Simulation summary

Task: estimate the DD-PBE0 on HSE06 geometries result for Os on Hf's site in monoclinic HfO2 in P21/c (charge -3, spin 1/2, about C1 symmetry) (remark: this charge is never the stable one).
Answer: total hafnium spin population -0.04 electrons, total oxygen spin population 0.16 electrons and total osmium spin population 0.89 electrons